[DFT-r2SCAN] YSc5WO12 (yttrium scandium tungsten oxide) (P1), +2% biaxial strain in (001), no Poisson relaxation: E_strain = 11.44 meV/atom, average in-plane stress (tensile positive) = 7.452 GPa
[Stillinger-Weber (force field)] 8H-zinc sulfide, -3.6% biaxial strain in (10-10), no Poisson relaxation: E_strain = 43.10 meV/atom, average in-plane stress (tensile positive) = -12.63 GPa
[rVV10] PdSiS3 (C2/m), -0.75% uniaxial deformation along [010]: E_strain = 0.486 meV/atom, tension-positive uniaxial stress = -0.982 GPa
[vdW-DF-cx] orthorhombic zinc silicon nitride, [001]–[100] shear strain: +5.4%: E_strain = 8.485 meV/atom, τ = 4.858 GPa
[MACE-MPA-0 (machine-learned potential)] InGa6P7 (R3m), +2% biaxial strain in the (0001) plane: E_strain = 8.147 meV/atom, average in-plane stress (tensile positive) = 2.925 GPa
[r²SCAN+D4] Ga2In2SSe3 (Pm), under biaxial strain of -3% in the (001) plane: E_strain = 16.22 meV/atom, average in-plane stress (tensile positive) = -3.445 GPa
[BEEF-vdW] PbSnSe2 (lead tin selenide) (P4/mmm), under biaxial strain of +0.8% in the (001) plane: E_strain = 1.305 meV/atom, average in-plane stress (tensile positive) = 0.884 GPa
[MACE-MPA-0 (machine-learned potential)] Zr4AgGa (I422), -2.4% uniaxial strain along [100], other dimensions held: E_strain = 3.971 meV/atom, tension-positive uniaxial stress = -2.520 GPa
[LDA+SOC] Mg3STe2 (P-3m1), -1% biaxial strain in the (10-10) plane: E_strain = 1.709 meV/atom, average in-plane stress (tensile positive) = -1.240 GPa
[PET-OMAD-S+D3(BJ) (machine-learned potential)] epsilon-indium monoselenide, [1-100]–[0001] shear strain: +1.12%: E_strain = 0.183 meV/atom, τ = 0.181 GPa
[CHGNet 0.3.0 (machine-learned potential)] Co2Ru2YLaB4 (C222), +1.5% uniaxial deformation along [100]: E_strain = 0.926 meV/atom, tension-positive uniaxial stress = 1.335 GPa
[SevenNet-l3i5+D3(BJ) (machine-learned potential)] Mg2CdHgTe4 (magnesium cadmium mercury telluride) (P3m1), under biaxial strain of -2% in the (0001) plane: E_strain = 5.154 meV/atom, average in-plane stress (tensile positive) = -1.240 GPa
[DFT-r2SCAN] MgY3N (Pm-3m), -3% biaxial strain in the (001) plane: E_strain = 21.76 meV/atom, average in-plane stress (tensile positive) = -5.322 GPa
[PBEsol+D3] zinc-blende magnesium selenide, under biaxial strain of +2.25% in the (111) plane: E_strain = 5.972 meV/atom, average in-plane stress (tensile positive) = 1.736 GPa
[GFN1-xTB (tight binding)] alpha-tin, under biaxial strain of +1.2% in the (001) plane: E_strain = 1.816 meV/atom, average in-plane stress (tensile positive) = 0.676 GPa
[DFT-PBEsol] BaSrTe2 (P4/mmm), -1% uniaxial strain along [001]: E_strain = 1.080 meV/atom, tension-positive uniaxial stress = -0.856 GPa